At the DFT-PBE level, CeCsO2 (P4/mmm) (-1% uniaxial deformation along [001]) shows a net magnetization of 0.2 μB per atom.
According to DFT-PBE, Co3RuSi4 (R3) (biaxially strained by +2% in the (0001) plane) has a net magnetization of 0.1 μB per atom.
According to DFT-PBEsol, CuVI2F (P2/m) (at the lattice parameters of VCuBr2F) has a net magnetization of 0.6 μB per atom.
According to DFT-PBEsol, nickel (Ni) (Fm-3m) has a net magnetization of 0.6 μB per atom. Experimentally, Ni (Fm-3m) has a saturation moment per atom of 0.606 μB (extrapolated to 0 K).